Computed values

tetragonal Ag2GaS4Sc [I-4], Hg incorporated on the Ga sublattice, 1 out of 5 | r²SCAN+rVV10 | energy of substitution: 2.79 eV
chalcopyrite magnesium silicon arsenide, Lu incorporated on the Mg sublattice, 1 out of 16 | AM05 (remark: doubtful: it includes the strain energy of another functional's geometry) | energy of substitution: 0.54 eV
tetragonal Sr2AlNbO6 (strontium aluminum niobate) [I4/m], Cl incorporated on the O sublattice (site 1 of 2), 1 out of 24 | MACE-MPA-0 (machine-learned potential) | energy of substitution: 3.60 eV
orthorhombic AsCa2CdSb [Cmc2_1], Al incorporated on the Cd sublattice, 1 out of 6 | DFT (r2SCAN) (remark: doubtful) | energy of substitution: 0.64 eV
monoclinic Al3As4In3Sb2 [P2], Cd incorporated on the In sublattice (next to 2 As and 2 Sb), 1 out of 6 | hybrid DFT (HSE06) (remark: doubtful) | energy of substitution: 0.83 eV
rhombohedral Ge2Mg3O8Zn [R-3m], Sb incorporated on the Ge sublattice, 1 out of 4 | MACE-MPA-0+D3(BJ) (machine-learned potential) | energy of substitution: 2.16 eV
tetragonal As4BeSi2Zn [I-4], Ga incorporated on the Zn sublattice, 1 out of 4 | hybrid DFT (HSE06) (remark: doubtful: it includes the strain energy of another functional's geometry) | energy of substitution: 1.09 eV
tetragonal ordered Hf0.75Ti0.25N [P4/mmm], C incorporated on the N sublattice (next to 2 Hf and 4 Ti), 1 out of 16 | DFT-PBEsol | energy of substitution: 1.42 eV
orthorhombic I3K2Rb [Immm], Cs incorporated on the K sublattice, 1 out of 10 | PBEsol+D3 (remark: doubtful: it includes the strain energy of another functional's geometry) | energy of substitution: -0.22 eV
tetragonal CuGaHg2Te4 [I-42m], Ag incorporated on the Cu sublattice, 1 out of 4 | WC | energy of substitution: -0.10 eV
rhombohedral Cl2KTl [R3m], Eu incorporated on the K sublattice, 1 out of 7 | hybrid DFT (HSE06) (remark: doubtful: it includes the strain energy of another functional's geometry) | energy of substitution: -0.66 eV
tetragonal Ir4NbSi3Y2 [P-4m2], Ga incorporated on the Si sublattice (5-fold site), 1 out of 12 | DFT-PBEsol | energy of substitution: 1.11 eV